Simulation summary

With PBEsol, we obtain for a (11-20) film of CaNbB4 (about 8 Å thick, with Sr for the outermost Ca) a work function Φ of 3.08 eV.
With PBEsol, we obtain for Ni3Sn-type InTi3(10-10) (slab thickness = 15.2 Å) a work function Φ of 4.21 eV.